First-principles data

Compound	Space group	Functional	Result	lab value
monoclinic Mo15As11	Cm, No. 8	r2SCAN	enthalpy of formation -0.2 eV per atom	-
InPO4	I41/amd	an optimally tuned hybrid with spin-orbit coupling	calculated band-gap energy 6.5 eV	InPO4 (orthorhombic, Cmcm): band gap 4.5 eV